First-principles data

Formula & Space group & Functional & Calculated excess of the least direct gap over the band gap in TASK [eV] \\
\hline
orthorhombic ZrHf2N4 & Cmcm & TASK & 0.25 \\